| formula | symmetry | system | theory | remark | distance from Cu to C (the nearest C) [Å] | stretching force constant between Cu and C (the nearest C) [eV/Å²] | distance from Cu to C (the 2nd nearest C) [Å] | stretching force constant between Cu and C (the 2nd nearest C) [eV/Å²] | distance from Cu to C (the 3rd to 4th nearest C) [Å] | stretching force constant between Cu and C (the 3rd to 4th nearest C) [eV/Å²] |
|---|---|---|---|---|---|---|---|---|---|---|
| C | Fd-3m | Cu on C's site, charge -1, 2 unpaired electrons | r²SCAN | rough, as its spin state depends on the k-points | 1.76 | 24.4 | 1.76 | 23.1 | 1.80 | 18.1 |